Simulation summary

crystal	symmetry	case	theory	remark	result
Cu3MnInSnO6	C2	-	r²SCAN+U	the magnetic order is undecided	largest local moment 4.28 μ_B; magnetisation μ0M 0.00 T; FM stabilisation energy against the most favourable competing order -1 meV per magnetic atom
HgNi3SbO8	R-3m	start: HSE06	spin-polarised G0W0@HSE06 (with r²SCAN+U's spin-orbit coupling added)	-	HSE06+G0W0 band gap with spin-orbit coupling 1.69 eV; energy separation between spin-up and spin-down conduction band minima from one-shot GW on HSE06 with spin-orbit interaction 0.23 eV; HSE06+G0W0+SOC energy of the lowest empty d level relative to the conduction band minimum 0.00 eV
stibnite Sb2S3	Pnma	-	r²SCAN+rVV10	-	reaction energy for loss of solid sulfur 0.53 eV per S atom; relative mass loss Δm/m0 for the first S removal step 28.3 %
NiAlO2	P21/m	-	r²SCAN+U	-	theoretical density 4.94 g cm⁻³; energy relative to the most stable decomposition products 233 meV/atom
CuPtS2	P2/m	-	PET-MAD, harmonic, on a structure that the potential relaxed and DFT didn't	-	lowest Γ-point optical phonon frequency from a machine-learned potential (negative if imaginary) -51 cm-1; highest zone-centre mode wavenumber from an ML force field neglecting LO/TO splitting 432 cm-1; lowest cell-doubling zone-boundary phonon frequency (MLIP, imaginary modes shown as negative) -53 cm-1; frequency of the most unstable phonon mode with a machine-learned interatomic potential (negative, or 0 if all modes are stable) -53 cm-1; phonon ω_max (MLIP) 432 cm-1
CsRb2Ag3Bi2	R-3m	-	r2SCAN	-	theoretical density 6.01 g cm⁻³; energy relative to the most stable decomposition products -11 meV/atom; atomization energy per atom 2.26 eV per atom
neltnerite (CaMn6SiO12)	-	-	r²SCAN+U	-	formation energy -2.38 eV per atom
CaFe8In4V2O24	P-3m1	-	r²SCAN+U	-	largest local moment 3.85 μ_B; magnetisation μ0M 0.00 T; FM stabilisation energy against the most favourable competing order -192 meV per magnetic atom